DFT results

compound; symmetry; system; theory; result
Sc₂Co₂Pd₂CdIn; #99; (112)-oriented surface; r²SCAN; E_surf 1.48 J/m^2
MnCoAl; #99; (111)-oriented surface; r²SCAN; E_surf 2.21 J/m^2
ScRe₂Os₂B₃C₂; #194; -; r²SCAN; V/N 10.5 Å³/atom
Mg₃VO₄; #10; -; HSE; heat of formation -2.72 eV per atom
NiVTe2; Pmna; -; r2SCAN+rVV10; "mass per unit volume 6.92 g cm⁻³; E_hull (compound itself excluded from the hull) 13 meV atom⁻¹; cohesive energy 4.12 eV per atom; D(E_F) 0.20 per eV per atom"
Ca3ZnCoO6; R-3c; -; r2SCAN+U; "maximum on-site magnetic moment 0.96 μB; saturation magnetic polarisation J_s 0.00 T; min(E_non-FM) − E_FM -1 meV per magnetic atom"
Pt₃InAs₅; #19; -; r2SCAN+rVV10; total magnetic moment per atom 0.00 μB per atom
MoPNSe₃; #1; -; r2SCAN+rVV10; "mass per unit volume 4.85 g cm⁻³; E_hull (compound itself excluded from the hull) 96 meV atom⁻¹; cohesive energy 4.16 eV per atom"
Ga₂ZrO₅; #13; -; r²SCAN; heat of formation -2.67 eV per atom
Cs2TlMnICl5; P4/mmm; -; r2SCAN+rVV10; "mass per unit volume 4.32 g cm⁻³; E_hull (compound itself excluded from the hull) 69 meV atom⁻¹; cohesive energy 3.20 eV per atom; D(E_F) 0.15 per eV per atom"
Ti₂VMn₂C₂; #139; (112)-oriented surface; r²SCAN; E_surf 2.21 J/m^2
Ni₇Mn₂₃O₄₀; #2; -; r2SCAN+U; "mass per unit volume 5.09 g cm⁻³; E_hull (compound itself excluded from the hull) 13 meV atom⁻¹"